## fluorinated α-Al2O3(0001), with 10.2 F per nm², top Al atom (originally bonded to 3 F and 3 O) carrying 3 NMe2 (the surface has 3 F fewer), in a rebuilt form of the surface, 1.37 nm² cell
r²SCAN+rVV10 results
remark: a state may be metastable; the starting site has a lower form; the surface has many rebuilt forms, and lower ones may exist
Bader charge on Al: 2.53 e
overall QTAIM (Bader) charge of the ligands: -2.38 e
outward relaxation of the Al atom: 0.15 Å
shortest bond length between the Al atom and the surface: 1.93 Å
number of bonds still linking the Al atom to the surface: 3

## AlF3/α-AlF3(01-12) with one AlF3 unit added, added Al atom (originally bonded to 5 F) carrying 2 SCH3 (the surface has 2 F fewer), 1.92 nm² cell
r²SCAN+rVV10 results
Bader charge on Al: 2.54 e
overall QTAIM (Bader) charge of the ligands: -1.45 e
outward relaxation of the Al atom: 0.30 Å
shortest bond length between the Al atom and the surface: 1.85 Å
number of bonds still linking the Al atom to the surface: 2

## Al-for-N substitution in a monoclinic HfO2(010) stack with TiN(001) electrodes on both sides and 3.7 extra O per nm², 2.4 Å from the electrode's outer plane at interface 1, at a site bonded to 5 Ti, 9.4×10¹³ per cm²
LAK results
remark: one site in one model; the defect moves or rebonds away from this site
net Bader charge of the Al atom: 2.56 e